Task: estimate the r2SCAN result for LaPtGe2 (Immm).
Answer: ρ_calc 9.52 g/cc, energy above the convex hull of competing phases 23 meV/atom, E_coh per atom 5.33 eV per atom and electronic density of states at the Fermi level N(EF) 0.30 per eV per atom